DFT results

Compound; Symmetry; System; Functional; Interatomic distance of the most elongated In-P neighbor pair at 25% strain in tension [Å]; Interatomic distance of the most elongated In-P neighbor pair at 27.5% strain in tension [Å]; Interatomic distance of the most elongated In-P neighbor pair at 30% strain in tension [Å]
cubic indium phosphide; F-43m; under a constant hydrostatic pressure of 8 GPa, in tension along [111], other stresses relaxed, stress and strain counted from the hydrostatic state; r²SCAN; 2.947; 3.024; 3.212